Simulation summary

crystal	system	functional	remark	result
amorphous In-Zn oxide (In:Zn = 1:3)	O atom (bonded to 1 In and 3 Zn; to 1 In and 2 Zn without the defect; 2.52 Å from the defect) at interstitial H (charge -1; as H on metal; nearest metals Zn at 1.7 Å, Zn at 1.7 Å, Zn at 2.6 Å, In at 3.0 Å and Zn at 3.1 Å)	r2SCAN	such values missed their lab check; a learned potential made the glass; usually not the lowest form at this charge; includes a lasting rearrangement of the glass	¹⁷O quadrupole coupling constant (C_Q) -3.97 MHz; quadrupolar asymmetry 0.61
a-InGaZnO₄ (cooling rate 3 K/ps)	O atom (bonded to 2 In and 2 Ga; 2.11 Å from the defect) at an O vacancy holding two H (charge 0; as two H on metals; the missing O was bonded to 3 Ga; nearest metals Ga at 1.6 Å, Ga at 2.1 Å, Ga at 2.8 Å, Ga at 2.9 Å and Zn at 3.3 Å)	r2SCAN	such values missed their lab check; a learned potential made the glass; includes a lasting rearrangement of the glass	¹⁷O quadrupole coupling constant (C_Q) -2.18 MHz; quadrupolar asymmetry 0.34
amorphous phase of In-Ga-Zn-O with 5:1:3 cation stoichiometry	O atom (bonded to 2 In, 1 Ga and 1 Zn; 3.86 Å from the defect) at an O vacancy (charge +2; the missing O was bonded to 4 In; nearest metals In at 2.2 Å, In at 2.4 Å, In at 2.4 Å, In at 2.4 Å and Zn at 3.6 Å)	LAK on r2SCAN geometries	such values missed their lab check; a learned potential made the glass	¹⁷O quadrupole coupling constant (C_Q) -2.45 MHz
amorphous phase of In-Ga-Zn-O with 2:2:1 cation stoichiometry	O atom (bonded to 2 In and 2 Zn; 2.77 Å from the defect) at interstitial H (charge +1; as a hydroxyl; nearest metals Zn at 2.5 Å, Zn at 2.7 Å, Ga at 2.8 Å, In at 2.8 Å and In at 2.9 Å)	HSE06 on r2SCAN geometries	such values missed their lab check; a learned potential made the glass	¹⁷O quadrupole coupling constant (C_Q) 2.21 MHz
amorphous phase of In-Ga-Zn-O with 1:1:2 cation stoichiometry	O atom (bonded to 2 In and 2 Zn; 2.57 Å from the defect) at an O vacancy (charge 0; the missing O was bonded to 1 In and 3 Zn; nearest metals In at 1.6 Å, Zn at 1.8 Å, Zn at 2.3 Å, Zn at 2.4 Å and Ga at 3.6 Å)	HSE06 on r2SCAN geometries	such values missed their lab check; a learned potential made the glass	¹⁷O quadrupole coupling constant (C_Q) 3.01 MHz
glassy Ga₂O₃	O atom (bonded to 4 Ga at 1.83 to 2.13 Å), defect-free quenched configuration #2	r2SCAN with semicore states	such values missed their lab check; a learned potential made the glass	¹⁷O quadrupole coupling constant (C_Q) -3.25 MHz
amorphous phase of In-Ga-Zn-O with 2:1:1 cation stoichiometry	O atom (bonded to 3 In at 2.07 to 2.18 Å), defect-free quenched configuration #1	r2SCAN with semicore states	such values missed their lab check; a learned potential made the glass	¹⁷O quadrupole coupling constant (C_Q) 4.55 MHz
amorphous phase of In-Ga-Zn-O with 3:1:1 cation stoichiometry	O atom (bonded to 3 In and 1 Zn; to 4 In and 1 Zn without the defect; 2.92 Å from the defect) at an O vacancy (charge +2; the missing O was bonded to 2 In and 2 Zn; nearest metals Zn at 2.2 Å, Zn at 2.7 Å, In at 2.9 Å, Ga at 3.1 Å and Ga at 3.1 Å)	HSE06 on r2SCAN geometries	such values missed their lab check; a learned potential made the glass	¹⁷O quadrupole coupling constant (C_Q) 2.53 MHz
amorphous In-Ga-O with In:Ga = 1:1	O atom (bonded to 3 In and 1 Ga at 2.05 to 2.23 Å), defect-free quenched configuration #1	LAK on r2SCAN geometries	such values missed their lab check; a learned potential made the glass	¹⁷O quadrupole coupling constant (C_Q) 1.29 MHz
amorphous phase of In-Ga-Zn-O with 10:1:1 cation stoichiometry	O atom (bonded to 3 In at 2.06 to 2.19 Å), defect-free quenched configuration #1	r2SCAN	such values missed their lab check; a learned potential made the glass	¹⁷O quadrupole coupling constant (C_Q) 1.99 MHz; quadrupolar asymmetry 0.72
glassy In₂O₃	O atom (bonded to 4 In; 3.24 Å from the defect) at interstitial H (charge -1; as a hydroxyl; nearest metals In at 2.6 Å, In at 2.7 Å, In at 2.8 Å, In at 2.8 Å and In at 3.1 Å)	r2SCAN	such values missed their lab check; a learned potential made the glass; it may ionize in a larger cell; metals trap two of the electrons, and in HSE06 such forms are almost never as stable as charge +1; includes a lasting rearrangement of the glass	¹⁷O quadrupole coupling constant (C_Q) -1.68 MHz; quadrupolar asymmetry 0.43
amorphous In-Ga-Zn oxide (In:Ga:Zn = 1:4:1)	O atom (bonded to 3 Ga and 1 Zn; 2.67 Å from the defect) at interstitial H (charge +1; as a hydroxyl; nearest metals Ga at 2.3 Å, Zn at 2.5 Å, Ga at 2.5 Å, Ga at 2.5 Å and Zn at 2.8 Å)	HSE06 on r2SCAN geometries	such values missed their lab check; a learned potential made the glass	¹⁷O quadrupole coupling constant (C_Q) 2.20 MHz
amorphous phase of In-Ga-Zn-O with 1:3:2 cation stoichiometry	O atom (bonded to 1 In, 1 Ga and 1 Zn; 2.77 Å from the defect) at an O vacancy holding one H (charge -1; as H on metal; the missing O was bonded to 1 Ga and 3 Zn; nearest metals Ga at 1.6 Å, Zn at 1.6 Å, Ga at 2.0 Å, Ga at 3.2 Å and Ga at 3.3 Å)	r2SCAN	such values missed their lab check; a learned potential made the glass; it may ionize in a larger cell; metals trap two of the electrons, and in HSE06 such forms are almost never as stable as charge +1	¹⁷O quadrupole coupling constant (C_Q) 4.01 MHz; quadrupolar asymmetry 0.28
amorphous phase of In-Ga-Zn-O with 4:1:1 cation stoichiometry	O atom (bonded to 2 In and 1 Zn; 3.97 Å from the defect) at interstitial H (charge -1; as H on metal; nearest metals In at 1.8 Å, Zn at 2.1 Å, In at 2.6 Å, Zn at 2.8 Å and In at 3.0 Å)	r2SCAN	such values missed their lab check; a learned potential made the glass; usually not the lowest form at this charge	¹⁷O quadrupole coupling constant (C_Q) 5.34 MHz; quadrupolar asymmetry 0.15
amorphous In-Zn-O with In:Zn = 1:1	O atom (bonded to 3 In and 1 Zn; 3.51 Å from the defect) at interstitial H (charge -1; as a hydroxyl; nearest metals Zn at 2.3 Å, In at 2.5 Å, In at 2.6 Å, In at 2.8 Å and In at 2.8 Å)	LAK on r2SCAN geometries	such values missed their lab check; a learned potential made the glass; metals trap two of the electrons, and in HSE06 such forms are almost never as stable as charge +1; includes a lasting rearrangement of the glass	¹⁷O quadrupole coupling constant (C_Q) 1.92 MHz
amorphous phase of In-Ga-Zn-O with 1:3:6 cation stoichiometry	O atom (bonded to 1 In, 1 Ga and 2 Zn; 3.47 Å from the defect) at interstitial H (charge -1; as a hydroxyl; nearest metals Zn at 2.5 Å, Zn at 2.6 Å, In at 2.7 Å, Ga at 3.0 Å and Zn at 3.0 Å)	r2SCAN	such values missed their lab check; a learned potential made the glass; it may ionize in a larger cell; metals trap two of the electrons, and in HSE06 such forms are almost never as stable as charge +1; includes a lasting rearrangement of the glass	¹⁷O quadrupole coupling constant (C_Q) 3.90 MHz; quadrupolar asymmetry 0.34
amorphous Ga-Zn-O with Ga:Zn = 5:1	O atom (bonded to 2 Ga and 1 Zn at 1.85 to 1.93 Å), defect-free quenched configuration #1	r2SCAN with semicore states	such values missed their lab check; a learned potential made the glass	¹⁷O quadrupole coupling constant (C_Q) 5.80 MHz
amorphous phase of In-Ga-Zn-O with 3:1:2 cation stoichiometry	O atom (bonded to 1 Ga and 3 Zn at 1.91 to 2.02 Å), defect-free quenched configuration #1	HSE06 on r2SCAN geometries	such values missed their lab check; a learned potential made the glass	¹⁷O quadrupole coupling constant (C_Q) -2.09 MHz
amorphous phase of In-Ga-Zn-O with 1:2:1 cation stoichiometry	O atom (bonded to 3 Ga at 1.85 to 2.01 Å), defect-free quenched configuration #3	HSE06 on r2SCAN geometries	such values missed their lab check; a learned potential made the glass	¹⁷O quadrupole coupling constant (C_Q) 5.68 MHz
amorphous Ga-Zn-O with Ga:Zn = 1:5	O atom (bonded to 4 Zn at 1.95 to 2.03 Å), defect-free quenched configuration #2	LAK on r2SCAN geometries	such values missed their lab check; a learned potential made the glass; the sign means little, as η is near 1	¹⁷O quadrupole coupling constant (C_Q) -2.14 MHz
amorphous In-Ga-O with In:Ga = 1:2	O atom (neighbours Ga at 1.80 Å (which has 4 O), Ga at 1.88 Å (4 O), In at 2.13 Å (5 O); 1.42 Å from the defect) at an O vacancy (charge +2; the missing O was bonded to 1 In and 2 Ga; nearest metals Ga at 1.7 Å, Ga at 1.9 Å, In at 2.2 Å, In at 3.2 Å and Ga at 3.5 Å)	r2SCAN	such values missed their lab check; a learned potential made the glass	¹⁷O quadrupole coupling constant (C_Q) 5.70 MHz; quadrupolar asymmetry 0.21
amorphous In-Ga-O with In:Ga = 3:1	O atom (bonded to 3 In; 3.35 Å from the defect) at an O vacancy holding one H (charge -1; as H on metal; the missing O was bonded to 3 In and 1 Ga; nearest metals Ga at 1.6 Å, In at 2.3 Å, In at 2.6 Å, In at 3.0 Å and In at 3.6 Å)	LAK on r2SCAN geometries	such values missed their lab check; a learned potential made the glass; it may ionize in a larger cell; metals trap two of the electrons, and in HSE06 such forms are almost never as stable as charge +1	¹⁷O quadrupole coupling constant (C_Q) 3.61 MHz
amorphous In-Ga-Zn oxide (In:Ga:Zn = 1:1:4)	O atom (bonded to 1 In and 3 Zn; 2.70 Å from the defect) at interstitial H (charge -1; as a hydroxyl; nearest metals Zn at 2.5 Å, In at 2.5 Å, Zn at 2.6 Å, Zn at 2.6 Å and In at 2.7 Å)	r2SCAN	such values missed their lab check; a learned potential made the glass; it may ionize in a larger cell; metals trap two of the electrons, and in HSE06 such forms are almost never as stable as charge +1; includes a lasting rearrangement of the glass	¹⁷O quadrupole coupling constant (C_Q) -1.74 MHz; quadrupolar asymmetry 0.64
amorphous Ga-Zn-O with Ga:Zn = 2:1	O atom (bonded to 3 Ga; 2.88 Å from the defect) at an O vacancy holding one H (charge +1; as H on metal; the missing O was bonded to 2 Ga and 1 Zn; nearest metals Ga at 1.8 Å, Zn at 2.2 Å, Ga at 2.8 Å, Ga at 3.1 Å and Ga at 3.3 Å)	r2SCAN	such values missed their lab check; a learned potential made the glass	¹⁷O quadrupole coupling constant (C_Q) 6.14 MHz; quadrupolar asymmetry 0.31
amorphous phase of In-Ga-Zn-O with 2:1:2 cation stoichiometry	O atom (bonded to 1 Ga and 3 Zn; 2.46 Å from the defect) at interstitial H (charge -1; as a hydroxyl; nearest metals Ga at 2.4 Å, Zn at 2.4 Å, Zn at 2.6 Å, Zn at 2.7 Å and Zn at 2.9 Å)	HSE06 on r2SCAN geometries	such values missed their lab check; a learned potential made the glass; metals trap two of the electrons, and in HSE06 such forms are almost never as stable as charge +1; includes a lasting rearrangement of the glass	¹⁷O quadrupole coupling constant (C_Q) 2.05 MHz
amorphous In-Zn-O with In:Zn = 1:5	O atom (bonded to 1 In and 2 Zn; 3.36 Å from the defect) at an O vacancy holding one H (charge +1; as H on metal; the missing O was bonded to 3 In; nearest metals In at 2.1 Å, In at 2.2 Å, In at 2.9 Å, In at 3.5 Å and Zn at 3.6 Å)	r2SCAN	such values missed their lab check; a learned potential made the glass	¹⁷O quadrupole coupling constant (C_Q) 3.23 MHz; quadrupolar asymmetry 0.49